Computed values

| compound | system | functional | remark | result |
|---|---|---|---|---|
| (0001) surface of β-Si3N4 with OH and NH coverages of 6.0 and 6.0 nm⁻² | surface O atom (bonded to Si, and to Zn of the adsorbate; accepting an H bond from N; level with the adsorbate-free surface's top heavy atom) beside the adsorbed product of the step O-H* + ZnEt2 → O-ZnEt* + C2H6, adsorbate coverage of 0.67 per nm² | PBEsol ΔSCF on r2SCAN+rVV10 geometries | its lab check passed, but had no case like this; the surface is metastable, as it has a lower form; the product may have lower forms | O 1s BE (vs. E_vac of the adsorbate-free surface, one-point calibration to experiment) 536.50 eV |
| clean amorphous InGaZnO4 surface | band of the antisymmetric deformation of CH3 bonded to Al (4 modes per cell) at the reacting site before the step AlMe2* → AlMe* + Me* (earlier: AlMe3 monomer dissociates at its bond to Me), cell area 1.2 nm² | rev-vdW-DF2 | not checked against measurements; one small patch, and a learned potential made the glass | out-of-plane IR intensity per cell 3.9 km/mol |
| a single Sb adatom on Mo(100) | - | PBEsol | - | energy change on exchange with a surface atom 1.102 eV |
| short-circuited metal-insulator-metal stack (metal: Pd(110), insulator: wurtzite Al0.67Sc0.33N(0001)) | single-domain ordered-alloy slab with 8 cation planes, minority cations forming zigzag chains, fcc palladium strained to fit the slab, atomically abrupt interfaces | RPBE on r2SCAN+rVV10 geometries | the same calculation in r2SCAN+rVV10 missed its lab check; the electrode is strained by up to 5.6%; an electrode reconstructed; includes any change in the interface's bonding | electron barrier with polarization pointing away from the electrode minus that with it pointing toward the electrode 0.72 eV |
| clean Ge(001)-(2×1) surface | band of the antisymmetric B-H stretch of BH2 bonded to two Ge (one mode per cell) at the reacting site after the step BH3(g) → BH2* + H* (at the two atoms of one dimer (bare Ge and bare Ge)), cell area 2.6 nm² | r2SCAN+rVV10 | not checked against measurements; other bonds also changed, which the equation doesn't show; the product may have lower forms | out-of-plane IR intensity per cell 0.0 km/mol |
| clean Rh(111) single-crystal surface | ordered monolayer of the phosphonic acid C4H11O3P (R-PO(OH)2 → RPO3H* + ½ H2, R = butyl), surface density 4.6 molecules per nm², 2 in each cell | rev-vdW-DF2 | not checked against measurements | average reaction energy per adsorbate (uncoated surface and gas as reference, negative = favourable) -1.73 eV; areal reaction energy ΔE/A (uncoated surface and gas as reference, ΔE < 0 favorable) -7.9 eV/nm²; work function Φ of the uncoated substrate 5.46 eV |
| slab model of the cubic HfO2 (100) surface (Fm-3m, free-standing, 6 cation layers) | H2O adsorbed on both faces, 2 per 25 Å² on each | one-shot HSE06 on r2SCAN+rVV10 orbitals and geometries | the same calculation in r2SCAN+rVV10 missed its lab check; the film left that phase as it relaxed, and what it became depends on the search; the bare film was held to its symmetry | average adsorption energy E_ads per H2O molecule, referenced to the clean slab (negative if favourable) -2.390 eV |
| wurtzite AlN | yttrium–vacancy defect pair (Y_Al–Va_N), charge -1, spin 1, about Cs symmetry, nucleus: N with 4 Al at 1.88 to 1.91 Å, 4.2 Å from the atom with the most spin, mean of 2 alike | DD-PBE0 on HSE06 geometries | the ground state is unsure | isotropic ¹⁴N hfcc 6.50 MHz; axial part b of the ¹⁴N hyperfine interaction (A∥ = a_iso + 2b) 0.79 MHz; ¹⁴N quadrupole coupling constant e²qQ/h 0.12 MHz; ∫(ρ↑ − ρ↓) dV over the atom's Voronoi cell 0.032 electrons |